When amorphous Si-Te-Ge (31 at.% Te and 27 at.% Ge, balance Si) is calculated with r2SCAN+rVV10 (remark: a learned potential made the glass), the material density is 4.386 g/cm³, the elastic modulus is 50.9 GPa, the mean number of nearest neighbours is 3.39, the average distance between bonded atoms is 2.486 angstrom and the energy of formation ΔEf is 0.123 eV per atom.
When amorphous Zr90Ta10 oxide is calculated with r2SCAN (remark: a learned potential made the glass), the total dielectric constant (electronic + ionic) is 22.7.
We ran r2SCAN on amorphous Si58C42 at 2.658 g/cm³ (remark: a learned potential made the glass) and found that its total dielectric constant (electronic + ionic) is 13.4.
When amorphous hafnium yttrium silicon oxide (Y/(Hf+Y+Si) = 0.39, Si/(Hf+Y+Si) = 0.11) is calculated with r2SCAN with HSE06's shift (remark: a learned potential made the glass), the calculated optical gap E_opt from Tauc extrapolation is 5.58 eV and the refractive index at a wavelength of 633 nm is 2.001.
When amorphous As42Se58 is calculated with r2SCAN with HSE06's shift (remark: a learned potential made the glass), the refractive index at a wavelength of 1550 nm is 2.842.
We ran r2SCAN+rVV10 on amorphous zinc zirconium oxide (Zr/(Zn+Zr) = 0.29) (remark: a learned potential made the glass) and found that its material density is 5.550 g/cm³, its elastic modulus is 110 GPa, its mean cationic coordination number ⟨CN⟩ is 4.83, its average distance between bonded atoms is 2.040 angstrom and its energy of formation ΔEf is -2.33 eV per atom.
When amorphous lanthanum zirconium germanium oxide (Zr/(La+Zr+Ge) = 0.42, Ge/(La+Zr+Ge) = 0.07) is calculated with r2SCAN (remark: a learned potential made the glass), the total dielectric constant (electronic + ionic) is 22.3.
We ran r2SCAN+rVV10 on amorphous Se-P (13 at.% P, balance Se) (remark: a learned potential made the glass) and found that its material density is 4.009 g/cm³, its elastic modulus is 12.6 GPa, its mean number of nearest neighbours is 2.13, its average distance between bonded atoms is 2.331 angstrom and its energy of formation ΔEf is 0.0792 eV per atom.
When amorphous aluminum calcium silicon oxide (Ca/(Al+Ca+Si) = 0.4, Si/(Al+Ca+Si) = 0.13) is calculated with r2SCAN+rVV10 (remark: a learned potential made the glass), the material density is 2.894 g/cm³, the elastic modulus is 83.4 GPa, the mean cationic coordination number ⟨CN⟩ is 4.91, the average distance between bonded atoms is 2.067 angstrom and the energy of formation ΔEf is -3.26 eV per atom.
We ran r2SCAN on amorphous silicon zinc oxide (Si0.94Zn0.06O1.94) (remark: a learned potential made the glass) and found that its total dielectric constant (electronic + ionic) is 4.08.
When amorphous IGZO (In:Zn:Ga = 59:27:14) is calculated with r2SCAN (remark: a learned potential made the glass), the total dielectric constant (electronic + ionic) is 14.9.
We ran r2SCAN with HSE06's shift on amorphous Sn49Al22W19Zn10 oxide (remark: a learned potential made the glass) and found that its calculated optical gap E_opt from Tauc extrapolation is 3.67 eV and its refractive index at a wavelength of 633 nm is 1.986.
When amorphous hafnium zirconium aluminum oxide (Zr/(Hf+Zr+Al) = 0.29, Al/(Hf+Zr+Al) = 0.22) is calculated with r2SCAN with HSE06's shift (remark: a learned potential made the glass), the calculated optical gap E_opt from Tauc extrapolation is 5.33 eV and the refractive index at a wavelength of 633 nm is 2.062.
We ran r2SCAN on amorphous indium germanium oxide (In0.92Ge0.08O1.54) (remark: a learned potential made the glass) and found that its total dielectric constant (electronic + ionic) is 17.7.
We ran r2SCAN on amorphous magnesium aluminum silicon oxide (Al/(Mg+Al+Si) = 0.32, Si/(Mg+Al+Si) = 0.08) (remark: a learned potential made the glass) and found that its per-atom formation energy is -2.926 eV per atom.
When amorphous silicon boron aluminum oxide (B/(Si+B+Al) = 0.35, Al/(Si+B+Al) = 0.07) is calculated with r2SCAN with HSE06's shift (remark: a learned potential made the glass), the calculated optical gap E_opt from Tauc extrapolation is 8.01 eV and the refractive index at a wavelength of 633 nm is 1.485.
We ran r2SCAN+rVV10 on amorphous Si0.226C0.774:H (16 at.% H, ρ = 2.495 g/cm³) (remark: a learned potential made the glass) and found that its elastic modulus is 209 GPa, its average distance between bonded atoms is 1.687 angstrom, its energy of formation ΔEf is 0.394 eV per atom and its hydrostatic pressure P is 6.9 GPa.
When amorphous Se-Ge-As (26 at.% Ge and 15 at.% As, balance Se) is calculated with r2SCAN with HSE06's shift (remark: a learned potential made the glass; this method failed a lab check: Tauc gap, between like materials), the calculated optical gap E_opt from Tauc extrapolation is 1.49 eV.
When amorphous As-Ge-Se-S (29 at.% Ge, 28 at.% Se and 6 at.% S, balance As) is calculated with r2SCAN with HSE06's shift (remark: a learned potential made the glass), the refractive index at a wavelength of 1550 nm is 3.460.
When amorphous Si74N16H10 at 2.182 g/cm³ is calculated with r2SCAN+rVV10 (remark: a learned potential made the glass), the elastic modulus is 105 GPa, the average distance between bonded atoms is 2.206 angstrom, the energy of formation ΔEf is -0.0473 eV per atom and the hydrostatic pressure P is -2.6 GPa.
When amorphous Se-Te-Ge-Sb (25 at.% Te, 23 at.% Ge and 23 at.% Sb, balance Se) is calculated with r2SCAN with HSE06's shift (remark: a learned potential made the glass; this method failed a lab check: Tauc gap, between like materials), the calculated optical gap E_opt from Tauc extrapolation is 0.776 eV.
When amorphous IGTO (In:Sn:Ga = 45:32:23) is calculated with r2SCAN with HSE06's shift (remark: a learned potential made the glass), the refractive index at a wavelength of 633 nm is 2.058.
When amorphous hafnium niobium lanthanum zirconium oxide (Nb/(Hf+Nb+La+Zr) = 0.19, La/(Hf+Nb+La+Zr) = 0.12, Zr/(Hf+Nb+La+Zr) = 0.1) is calculated with r2SCAN with HSE06's shift (remark: a learned potential made the glass), the calculated optical gap E_opt from Tauc extrapolation is 4.52 eV and the refractive index at a wavelength of 633 nm is 2.135.
We ran r2SCAN with HSE06's shift on amorphous HfYAlSiON (25.8 at.% Hf, 4.6 at.% Y, 3.2 at.% Al, 1.8 at.% Si, 60.8 at.% O and 3.9 at.% N) (remark: a learned potential made the glass) and found that its calculated optical gap E_opt from Tauc extrapolation is 4.75 eV and its refractive index at a wavelength of 633 nm is 2.056.